{"compound": "monoclinic HfO2", "system": "aluminum dopant on a hafnium site paired with hydrogen at an interstitial site, charge -2, C1 symmetry, local vibrational mode: the 3rd highest of 3", "method": "RPBE at r2SCAN's lattice", "harmonic wavenumber [cm-1]": 985}
{"compound": "a-Si3N4 with 4.3 NH2/nm² and 4.3 NH/nm²", "system": "reaction N-H* + butanal → N-(butanal·H)*, 1.16 nm² cell", "method": "r2SCAN+rVV10", "remark": "this method missed its lab check on barriers; its edge-sharing tetrahedra may be unusually reactive; one patch of a glass that a learned potential made; the slab has a lower form", "activation barrier (from the adsorbed state) [eV]": 0.70, "transition-state energy (relative to the separated reactants) [eV]": -0.01}
{"compound": "bare alpha-Al2O3 (0001)", "system": "C atom (bonded to 3 H and C; one of 4 alike) of intact adsorbed Si(OEt)4, coverage 0.73 per nm²", "method": "r2SCAN on r2SCAN+rVV10 geometries", "Bader charge of C (ground state) [e]": 0.05, "Bader charge of C (with the core hole, counting its charge) [e]": -1.11, "adsorbate's gain of Bader electrons with the core hole (which overstates the charge transfer)": 0.07, "range of the initial-state C 1s shifts over the like atoms (highest less lowest) [eV]": 0.69}
{"compound": "WSi2", "space_group": "I4/mmm", "system": "random substitution of tungsten by silicon, 5.8 per 100 lattice sites, or 17% of the W sites", "method": "PBEsol", "typical distance from W to the nearest W [Å]": 3.18, "typical distance from W to the nearest Si [Å]": 2.58, "typical distance from Si to the nearest Si [Å]": 2.54}